First-principles data

At the LDA level, a rhodium substitutional on iridium in A15 Mo₃Ir (on 1 of 8 sublattice sites) (remark: doubtful: it includes the strain energy of another functional's geometry) shows a substitutional energy of 0.33 eV.
At the PET-OMAD-S (machine-learned potential) level, Si substituting for P (site 1 of 5) in Ga5AlP5As (P3m1) (1 in 15) shows a substitutional energy of 1.52 eV.
At the HSE06 level, neutral interstitial tin in trigonal Zr₆PdSn₂ (P31m) (27-atom supercell, referenced to the pure elements) (remark: doubtful: it includes the strain energy of another functional's geometry) shows a formation energy of 1.12 eV.
At the PBEsol level, a rhombohedral HgPbO₃(112̄0) slab (R3̄) (11.6 Å thick) shows a surface formation energy of 0.76 J/m².
According to r2SCAN, monoclinic MnCo₄Ni₈ (C2/m) has a cell parameter a of 7.872 angstrom, a cell parameter along the b axis of 3.470 angstrom, a cell length c of 10.30 angstrom, a ρ of 8.995 g/cc, a ⟨dNN⟩ of 2.449 angstrom and an interaxial angle β in the conventional cell of 94.09 degrees.
According to PET-OMAD-S (machine-learned potential), a neutral sulfur vacancy in monoclinic Li₂PbSnS₂Se₂ (C2) (32-atom supercell, referenced to the pure elements) has a formation energy of 1.36 eV.
At the r2SCAN level, a thin (0001)-oriented layer of CrPd₃Cu₃ (~11 Å thick, indexed on the ordered crystal's axes) (remark: not the ground state) shows an E_vac − EF of 4.88 eV.
According to HSE06, an orthorhombic HgZnSSe(110) slab (P222₁) (12.2 Å thick) has a surface formation energy of 0.22 J/m².
According to BEEF-vdW, monoclinic Hf₃CoGa₃ (C2/m) (remark: doubtful: it includes the strain energy of another functional's geometry) has a heat of formation of -0.45 eV/atom.
At the LDA+U level, an ilmenite NiTiO₃(112̄0) slab (10.0 Å thick) (remark: not the ground state) shows a calculated band-gap energy of 2.17 eV.
According to rSCAN, a silicon substitutional on platinum in damiaoite (PtIn₂) (doped with 25% silicon) has a near-Fermi-level density of states (DOS, window half-width ≈ 0.4 eV) of 0.288 states/eV per atom.
According to LDA, the (11-20) surface of Sc4GaC2Bi (P-6m2) (8.4 Å film) has an E_vac − EF of 3.18 eV.
According to PBEsol, a double perovskite La₂MnNiO₆(010) slab (P2₁/c) (5.4 Å thick) has an ionization potential (IP) of 4.81 eV.
According to r2SCAN, a neutral oxygen vacancy (site 3 of 3) in monoclinic EuMoO₄Cl (C2/m) (28-atom simulation cell) has a cell spin magnetic moment of 26 μ_B and a largest atomic spin magnetic moment of 6.401 μ_B.
According to HSE06, a neutral tantalum-on-niobium antisite (site 2 of 4) in orthorhombic ordered Ta₀.₃₇₅Nb₀.₆₂₅P (Amm2) (32-atom supercell, referenced to the pure elements) has a formation energy of 0.15 eV.
According to HSE06, a tetragonal ScSbTe(100) slab (I4/mmm) (10.3 Å thick) (remark: doubtful: it includes the strain energy of another functional's geometry) has a surface formation energy of 0.65 J/m².
According to MS0, a neutral As-on-Ga antisite (site 2 of 5) in InGa5As4Sb2 (P3m1) (36-atom cell, from the pure elements) (remark: doubtful: it includes the strain energy of another functional's geometry) has a formation energy of 1.70 eV.
At the optB88-vdW level, a neutral Sr vacancy in SrGa2Te4 (Cccm) (28-atom cell, from the pure elements) (remark: doubtful: it includes the strain energy of another functional's geometry) shows a formation energy of 5.41 eV.
At the HSE06 level, WRhPt (Imm2) shows a calculated band-gap energy of 0.00 eV.
At the r2SCAN level, Cs2CeI3Br3 (P1) shows a ρ of 4.342 g/cc, a ⟨dNN⟩ of 3.106 angstrom, a cell parameter a of 6.722 angstrom, a cell parameter along the b axis of 8.130 angstrom, a cell length c of 8.172 angstrom and an avg. NN distance (Br) of 2.776 angstrom.
According to r2SCAN, Nb substituting for Zr in hexagonal ZrP (P63/mmc) (1 in 16) has a cell parameter a of 3.702 angstrom, a cell length c of 12.50 angstrom, an average distance from the dopant site to its 6 nearest neighbors of 2.610 angstrom and a relative change in mean atomic volume of -0.895 %.
At the PBEsol level, a monoclinic ordered Hg₀.₆Zn₀.₄Te(100) slab (C2) (20.0 Å thick) shows a surface formation energy of 0.46 J/m².
At the HSE06 level, tetragonal SrAgCu (I4̄m2) (remark: doubtful: it includes the strain energy of another functional's geometry) shows a heat of formation of -0.13 eV/atom.
According to r2SCAN, a cubic MgRuNiAl(110) slab (F4̄3m) (4.2 Å thick) has a near-Fermi-level density of states (DOS, window half-width ≈ 0.2 eV) of 1.214 states/eV per atom.